According to r²SCAN, a Ga atom (bonded to 4 O; 4.00 Å from the defect) at an O vacancy (charge +2; the missing O was bonded to 3 In and 1 Zn; nearest metals Zn at 1.7 Å, In at 2.2 Å, In at 2.3 Å, Ga at 3.1 Å and Ga at 3.3 Å) in InGaZnO4 in the amorphous phase (remark: not checked against measurements; a learned potential made the glass; includes a lasting rearrangement of the glass; without the cell's charged background, about 0.2 eV higher per unit of positive charge; with the core hole its sign may differ) has a Ga 1s binding energy shift without final-state effects, relative to the Ga average in the defect-free film of -0.03 eV and a ΔE_B(Ga 1s, initial state) with respect to the same site in the defect-free cell of 0.26 eV.